Simulation summary

HSE12s predicts that V5Cr (space group Cmmm) (remark: doubtful: it relaxed to a cell whose proportions differ from the given one's by over 8%) has a computed band gap of 0.0 eV.

SevenNet-0+D3(BJ) (machine-learned potential) predicts that HfZrGe2O8 (space group Cm) (on the lattice of HfTiGe2O8) (remark: without LO-TO splitting) has a highest Γ-point phonon frequency of 824 cm-1.

HSE06 predicts that B19 TiPt (space group Pmma) (+2.25% shear strain between [100] and [010]) has an average DOS within approximately ±0.2 eV of the Fermi level of 0.661 states/eV per atom, an average electron speed at the Fermi level of 4.403 10⁵ m/s, a strain energy E_s of 1.813 meV per atom and a shear stress of 1.679 GPa.

PET-OMAD-S+D3(BJ) (machine-learned potential) gives LiCuInAlTe2S2 (space group P1) a ΔE_f of -0.6 eV/atom.

PET-OMAD-S (machine-learned potential) gives Mg2Zn4S3Te3 (space group P3m1) a C44 of 15.44 GPa, a Poisson's ratio from the Hill-averaged bulk and shear moduli of 0.329, a longitudinal sound velocity v_l (polycrystalline) of 4.249 km/s, a transverse acoustic velocity v_T in polycrystalline form of 2.147 km/s and a θ_D from elastic constants of 245.9 K.

PBEsol predicts that HfSn2GeO8 (space group C2/m) (remark: without LO-TO splitting) has a highest Γ-point phonon frequency of 766 cm-1.

PBEsol predicts that BaSrScSbO6 (space group F-43m) has a θ_D from elastic constants of 557.4 K.

r2SCAN gives BeMgSe2 (space group P-4m2) a ΔE_f of -1.1 eV/atom.